Simulation summary

* Co₄CrGa₃ (P4/mmm), at a pressure of 4 GPa: DFT (LDA) magnetic moment per atom 0.40 μB per atom [measured: CoCr0.25Ga0.75 (alloy) at ambient pressure: saturation moment per atom 0.35 μB (0 K, quenched, bulk magnetic measurements)]
* C₈H₃₂B₆CrO₂ (P2₁/c), at a pressure of 3 GPa: optB88-vdW (remark: not the ground state; doubtful: the run may have ended in a false, metastable or unconverged electronic or spin state) magnetic moment per atom 0.04 μB per atom
* Al₂Co₄CuNi (Cmmm): DFT-PBEsol magnetic moment per atom 0.59 μB per atom
* CoNi₅ (C2/m), +1% equibiaxial strain in (001): optB88-vdW magnetic moment per atom 0.79 μB per atom
* CrRh3 (Pm-3m), +3.6% uniaxial strain along [111], other dimensions held: LAK magnetic moment per atom 0.45 μB per atom
* CsK2Cr3Te6 (C2/m), spins ferromagnetic: LDA+U magnetic moment per atom 0.75 μB per atom
* Co₂FeGa₂Ir₂Mn (P-4m2): DFT-PBEsol magnetic moment per atom 1.13 μB per atom
* Co₃FeN (Pm-3m): r2SCAN+SOC magnetic moment per atom 1.58 μB per atom
* O₈U₃ (P-31m): DFT-HSE06 magnetic moment per atom 0.18 μB per atom
* Cu₂MnS₃SeSi (Cm): PBEsol+SOC magnetic moment per atom 0.62 μB per atom
* ordered MnRu₂Si₀.₅Ge₀.₅ (P4/mmm): DFT-PBEsol magnetic moment per atom 0.75 μB per atom
* Cu₃Fe₂Ge (P6₃/mmc): DFT (LDA) magnetic moment per atom 0.83 μB per atom
* C₂NiO₆Pb (R-3m), at a pressure of 2.5 GPa: DFT-r2SCAN magnetic moment per atom 0.20 μB per atom
* RbIrF6 (R-3m), on the lattice of KIrF6: DFT-HSE06 magnetic moment per atom 0.25 μB per atom
* Co3Pt5 (Pmm2): DFT-PBEsol magnetic moment per atom 0.90 μB per atom
* CrF₆Hf (I4/mmm), at a pressure of 3 GPa: DFT-PBEsol magnetic moment per atom 0.50 μB per atom
* CrCu₂Pd (Fm-3m): DFT (LDA) (remark: not the ground state) magnetic moment per atom 0.92 μB per atom
* BCo₃O₇Sb (Cm): PBE+U magnetic moment per atom 0.00 μB per atom
* Cu2CoGeSe4 (I-42m): DFT-r2SCAN (remark: not the ground state) magnetic moment per atom 0.37 μB per atom
* Ta2MnSe4 (C2/m), spins up-up-down: DFT-r2SCAN magnetic moment per atom 0.23 μB per atom
* AsCo₃O₈ (R-3m): DFT-PBEsol magnetic moment per atom 0.17 μB per atom
* CsCl-type MnPd: r2SCAN+SOC (remark: not the ground state) magnetic moment per atom 2.27 μB per atom
* Heusler Mn2VAl (Fm-3m): DFT (LDA) magnetic moment per atom 0.47 μB per atom [measured: saturation moment per atom 0.5 μB (L2_1 Heusler)]
* Al₃Co₄Cu (P4mm): DFT-PBEsol magnetic moment per atom 0.60 μB per atom